CdHg$_{5}$Te$_{6}$ in P31m was studied in Stillinger-Weber (force field), where its bulk modulus equals 42 GPa. Within SevenNet-l3i5 (machine-learned potential), ordered Zn$_{1.5}$Cd$_{0.5}$GaNO$_{2}$ in P1 is found to have a bulk modulus of 132 GPa. Within PET-OMat-S+D3(BJ) (machine-learned potential), CsRbSb2S4 in C2 is found to have a bulk modulus of 16 GPa. Within PBEsol, NaSr$_{2}$O$_{6}$At in Fm-3m is found to have a bulk modulus of 85 GPa. Zr$_{3}$Se$_{4}$ in C2/m was studied in PET-MAD-S 1.6 (machine-learned potential), where its bulk modulus equals 76 GPa. Within PBEsol, Pd$_{2}$NiAu in R-3m is found to have a bulk modulus of 195 GPa. Within PET-MAD-S 1.6 (machine-learned potential), Cs$_{2}$Sr$_{2}$STe$_{2}$ in C2/m is found to have a bulk modulus of 15 GPa. MoFe4 in P-1 was studied in EAM (force field), where its bulk modulus equals 184 GPa. LaNiSiN in P4/nmm was studied in PBEsol, where its bulk modulus equals 151 GPa. CaAuAl$_{2}$ in Cmcm was studied in PBEsol, where its bulk modulus equals 76 GPa. Within MACE-MPA-0 (machine-learned potential), Sn$_{4}$S$_{7}$O in R3m is found to have a bulk modulus of 48 GPa. Within HSE06, Sc$_{6}$CuAuAl$_{4}$ in I4/mmm is found to have a bulk modulus of 87 GPa. Within PBEsol, Li$_{2}$AgI$_{3}$ in Cmc2$_{1}$ is found to have a bulk modulus of 19 GPa. NbW3Al2N6 in R3 was studied in HSE06, where its bulk modulus equals 273 GPa. strontium aluminate in C2 was studied in PBEsol, where its bulk modulus equals 80 GPa. NiInSn in F-43m was studied in SevenNet-l3i5 (machine-learned potential), where its bulk modulus equals 79 GPa.